First-principles data

GGA-PBEsol predicts that ordered InSb$_{0.25}$As$_{0.5}$P$_{0.25}$ [P$\bar{4}$2m, tetragonal] (-3% biaxial strain in the (110) plane) has an out-of-plane strain ε$_{⊥}$ for the (110) orientation of 2.505 %.